Computed values

When an N atom (in C6H18N3Si; bonded to 2 C and Si) of reacted SiH(NMe2)3 (split into C6H18N3Si (on Ir) and H (on Ir)) on bare Ir(111) (coverage 0.98 per nm²) is calculated with PBEsol ΔSCF on r2SCAN+rVV10 geometries (remark: its lab check passed, but had no case like this; other products may be lower; the hole is probably overscreened in this small cell), the N 1s BE (vs. EF, one-point calibration to experiment) is 398.61 eV. When a surface N atom (bonded to 3 Al, and to C of the adsorbate; 0.1 Å above the adsorbate-free surface's top heavy atom) beside reacted acetylacetone (enol) (split into C5H7O2 (on Al and N) and H (on N)) on bare AlN(10-10) surface (areal coverage of 1.08 per square nanometer) is calculated with HSE06 ΔSCF on r2SCAN+rVV10 geometries (remark: its lab check passed, but had no case like this; other products may be lower), the N 1s core-level binding energy (CLBE, from the surface's pre-adsorption vacuum level, aligned to one measured peak) is 401.77 eV and the XPS chemical shift of N 1s from the substrate component is 0.65 eV. When a surface N atom (bonded to H and Si, and to Hf of the adsorbate; level with the adsorbate-free surface's top heavy atom) beside the adsorbed product of the step N-H* + N-Hf(NH2)3* → (N)2Hf(NH2)2* + NH3 (earlier: HfCl4 binds at N-H and loses Cl as HCl, then NH3 replaces the grafted group's Cl with NH2, releasing HCl (three times)) on Si3N4(0001) (β phase, NH2: 6.0 nm⁻², NH: 6.0 nm⁻²) (areal coverage of 0.67 per square nanometer) is calculated with HSE06 ΔSCF on r2SCAN+rVV10 geometries (remark: its lab check passed, but had no case like this; the product may have lower forms), the N 1s core-level binding energy (CLBE, from the surface's pre-adsorption vacuum level, aligned to one measured peak) is 400.68 eV and the XPS chemical shift of N 1s from the substrate component is 0.24 eV. We ran r2SCAN ΔSCF on r2SCAN+rVV10 geometries on an N atom (in N2, which has no bond to the surface; bonded to N; accepting an H bond from O; one of 2 alike) of reacted N2O (split into N2 (with no bond to the surface) and O (on Ti)) on TiN(111), with a full layer of O in the places of the next N, and H on one O in three (coverage 1.08 per nm²) (remark: its lab check passed, but had no case like this; an idealized termination; other products may be lower; a charge-transfer final state, so the main line may lie higher) and found that its N 1s BE (vs. EF, one-point calibration to experiment) is 400.76 eV, its XPS chemical shift of N 1s from the substrate component is 3.54 eV and its N 1s final-state shift vs. the substrate line is 1.19 eV. When an N atom (in C6H19AlN3; bonded to 2 C and Al; accepting an H bond from O) of reacted Al(NMe2)3 (turned into C6H19AlN3 (with H from the slab, on O)) on (101)-oriented α-cristobalite SiO2 with a single-silanol surface concentration of 4.9 × 10¹⁴ cm⁻² (areal coverage of 0.61 per square nanometer) is calculated with PBEsol ΔSCF on r2SCAN+rVV10 geometries (remark: its lab check passed, but had no case like this; other products may be lower), the N 1s core-level binding energy (CLBE, from the surface's pre-adsorption vacuum level, aligned to one measured peak) is 404.02 eV. When an N atom (in C9H17HfN2; bonded to 2 C and Hf, and to Si of the surface) of the adsorbed product of the step HfCp(NMe2)3 → Hf(C5H5)(NMe2)2* + NMe2* on clean Si(100)-p(2×2) with buckled dimers (areal coverage of 0.85 per square nanometer) is calculated with r2SCAN ΔSCF on r2SCAN+rVV10 geometries (remark: its lab check passed, but had no case like this; the product may have lower forms), the N 1s core-level binding energy (CLBE, from the surface's pre-adsorption vacuum level, aligned to one measured peak) is 404.46 eV. When an N atom (in H6NSi3; bonded to 3 Si, and to Mo of the surface) of reacted trisilylamine (split into H7NSi3 (on Mo) and 2 × H (on Mo)) on clean Mo(110) surface (areal coverage of 0.89 per square nanometer) is calculated with RPBE ΔSCF on r2SCAN+rVV10 geometries (remark: its lab check passed, but had no case like this; other products may be lower), the N 1s BE (vs. EF, one-point calibration to experiment) is 397.30 eV. We ran PBEsol ΔSCF on r2SCAN+rVV10 geometries on an N atom (bonded to 2 C and Sn; one of 3 alike) of gaseous tris(dimethylamido)(methyl)tin (SnMe(NMe2)3) (isolated molecule) and found that its N 1s BE (vs. E_vac, one-point calibration to experiment) is 403.41 eV and its ΔEB(N 1s) relative to N bound to 3 H in NH3(g) is -2.11 eV. When an N atom (bonded to 2 C and Nb; one of 3 alike) of gaseous (tert-butylimido)tris(diethylamido)niobium (Nb(NtBu)(NEt2)3) (isolated-molecule calculation) is calculated with RPBE ΔSCF on r2SCAN+rVV10 geometries (remark: its lab check passed, but lacked some of these elements), the N 1s BE (vs. E_vac, one-point calibration to experiment) is 402.52 eV and the ΔEB(N 1s) relative to N bound to 3 H in NH3(g) is -3.00 eV. We ran HSE06 ΔSCF on the mean line of the regular N atoms inside the amorphous Si3N4 in a stack of Si3N4 on Si(001) (remark: one small model of the interface) and found that its N 1s core-electron binding energy (CEBE) from the Si VBM, anchored to one measured line is 397.28 eV. When an N atom (in C8H25N4Zr; bonded to H, 2 C and Zr; donating an H bond to O) of reacted Zr(NMe2)4 (turned into C8H25N4Zr (with H from the slab, on Hf and O)) on amorphous HfO2 surface at a coverage of 6.7 OH per nm² (areal coverage of 0.84 per square nanometer) is calculated with HSE06 ΔSCF on r2SCAN+rVV10 geometries (remark: its lab check passed, but had no case like this; one small patch, and a learned potential made the glass; other products may be lower), the N 1s core-level binding energy (CLBE, from the surface's pre-adsorption vacuum level, aligned to one measured peak) is 404.40 eV. We ran PBEsol ΔSCF on HSE06 geometries on an N atom (bonded to 1 Si at 1.70 Å and 2 Hf at 2.04 to 2.05 Å; 0.2 Å into the amorphous SiO2 from the SiO2/HfO2 interface nearest the channel's lower face) in a stack of HfO2/nitrided-SiO2 gate stack on Si(001) (remark: atoms' shifts narrowly missed their lab check; one small model of the interface) and found that its N 1s core-electron binding energy (CEBE) from the Si VBM, anchored to one measured line is 396.48 eV. When an N atom (in C2H6N; bonded to 2 C, and to 2 Cu of the surface) of the adsorbed product of the step SiMe3(NMe2) → SiMe3* + NMe2* on clean Cu(100) surface (areal coverage of 0.99 per square nanometer) is calculated with RPBE ΔSCF on r2SCAN+rVV10 geometries (remark: its lab check passed, but had no case like this; the product may have lower forms), the N 1s BE (vs. EF, one-point calibration to experiment) is 397.80 eV. When an N atom (in C6H18N3Ti; bonded to 2 C and Ti) of the adsorbed product of the step Ti(NMe2)4 → Ti(NMe2)3* + NMe2* on clean W(110) surface (areal coverage of 0.88 per square nanometer) is calculated with RPBE ΔSCF on r2SCAN+rVV10 geometries (remark: its lab check passed, but had no case like this; the product may have lower forms), the N 1s BE (vs. EF, one-point calibration to experiment) is 397.77 eV. When an N atom (bonded to 2 C and Sn, and to Ga of the surface; one of 2 alike) of intact adsorbed Sn(NMe2)4 on amorphous InGaZnO4 surface at a coverage of 6.9 OH per nm² (areal coverage of 0.86 per square nanometer) is calculated with HSE06 ΔSCF on r2SCAN+rVV10 geometries (remark: its lab check passed, but had no case like this; one small patch, and a learned potential made the glass; the surface is metastable, as it has a lower form; at best metastable, as a reacted form is lower), the N 1s core-level binding energy (CLBE, from the surface's pre-adsorption vacuum level, aligned to one measured peak) is 403.94 eV. When an N atom (bonded to 2 C and Sn; one of 2 alike) of intact adsorbed Sn(NMe2)4 on bare RuAl(110) surface (areal coverage of 1.00 per square nanometer) is calculated with r2SCAN ΔSCF on r2SCAN+rVV10 geometries (remark: its lab check passed, but had no case like this; partly dissociated, with a bond stretched by over 18%; at best metastable, as a reacted form is lower), the N 1s BE (vs. EF, one-point calibration to experiment) is 397.72 eV. When an added N atom (bonded to 3 Si at 1.76 to 1.85 Å; 1.1 Å into the Si from the interface) at a Si dangling bond (backed by three Si, a centre of the Pb family) with N in place of the Si (charge 0; 1.1 Å into the Si from the interface) in a stack of SiO2 on Si(001) (model 3) is calculated with r2SCAN ΔSCF on HSE06 geometries (remark: atoms' shifts narrowly missed their lab check; one small model of the interface), the N 1s core-electron binding energy (CEBE) from the Si VBM, anchored to one measured line is 397.37 eV. We ran PBEsol ΔSCF on r2SCAN+rVV10 geometries on an N atom (in C6H18N3O3Zr; bonded to 2 C and Zr, and to Zr of the surface; one of 2 alike) of the adsorbed product of the step O-Zr(NMe2)3* + O3 → O-Zr(NMe2)2(NMeCH2-OOOH)* (earlier: Zr(NMe2)4 binds at O-H and loses NMe2 as HNMe2) on hydroxylated monoclinic ZrO2 (-111) facet with 4.5 μ-OH groups per nm² (areal coverage of 0.75 per square nanometer) (remark: its lab check passed, but had no case like this; the product may have lower forms) and found that its N 1s core-level binding energy (CLBE, from the surface's pre-adsorption vacuum level, aligned to one measured peak) is 402.94 eV. We ran PBEsol ΔSCF on HSE06 geometries on an added N atom (bonded to 1 N at 1.51 Å, 2 Zn at 1.97 to 1.98 Å and 1 Hf at 2.16 Å; 1.1 Å into the amorphous InGaZn4O7 from the interface) at an O vacancy with 2 N in place of 2 O beside it (charge +2; 0.8 Å into the amorphous InGaZn4O7 from the interface) in a stack of amorphous HfO2 on amorphous InGaZn4O7 (remark: atoms' shifts narrowly missed their lab check; one small model of the interface; includes a wider rearrangement of the stack; atoms move off their sites) and found that its binding energy (BE) of nitrogen 1s electrons referred to the top of the valence band of amorphous InGaZn4O7, calibrated using one measured line is 396.44 eV. When a surface N atom (bonded to 4 Ga; 0.8 Å below the surface's top heavy atom; N-Ga 1.88 to 1.99 Å; one of 9 alike) of GaN(0001), with H on three in four of the top Ga atoms is calculated with PBEsol ΔSCF on r2SCAN+rVV10 geometries (remark: its lab check passed, but had no case like this; the slab has an unscreened polarization field), the N 1s BE (vs. E_vac, one-point calibration to experiment) is 402.97 eV. When an added N atom (bonded to 1 Ti at 1.88 Å and 2 Hf at 2.10 to 2.12 Å; 2.1 Å into the amorphous HfO2 from the electrode's outer plane) at interstitial N (2.1 Å into the amorphous HfO2 from the electrode's outer plane) in a stack of HfO2/SiO2 (both amorphous) between (001)-oriented TiN electrodes with O added at an areal density of 1.7 nm⁻² is calculated with PBEsol ΔSCF on r2SCAN geometries (remark: atoms' shifts narrowly missed their lab check; one small model of the interface; includes a wider rearrangement of the stack), the N 1s BE (vs. EF, calibrated to one measured line) is 396.17 eV, the ΔEB(N 1s) relative to the electrode-interior average without the defect is -1.23 eV, the N 1s ΔBE (initial-state part, ref. mean BE inside the electrode without the defect) is -1.45 eV and the ΔEB(N 1s), final-state component, with zero at the mean line inside the electrode of the defect-free stack is 0.22 eV. When a surface N atom (bonded to 4 Ta, and to Si of the adsorbate; 0.4 Å above the adsorbate-free surface's top heavy atom) beside reacted SiMe3(NMe2) (split into C3H9Si (on N) and C2H6N (on Ta)) on clean (100) facet of the cubic polymorph of TaN (distorted structure) (areal coverage of 0.65 per square nanometer) is calculated with RPBE ΔSCF on r2SCAN+rVV10 geometries (remark: its lab check passed, but had no case like this; the thin slab distorts; the surface is metastable, as it has a lower form; the slab is probably too thin, so it may be 0.4 eV off; other products may be lower), the N 1s BE (vs. EF, one-point calibration to experiment) is 398.09 eV and the XPS chemical shift of N 1s from the substrate component is -0.36 eV. When an N atom (in C6H6N; bonded to H and C, and to In of the surface) of the adsorbed product of the step OH* + aniline → NHPh* + H2O on hydroxyl-terminated bixbyite In2O3(111) with 3.4 bridging OH groups per square nanometer (areal coverage of 0.56 per square nanometer) is calculated with PBEsol ΔSCF on r2SCAN+rVV10 geometries (remark: the product may have lower forms), the N 1s core-level binding energy (CLBE, from the surface's pre-adsorption vacuum level, aligned to one measured peak) is 401.95 eV.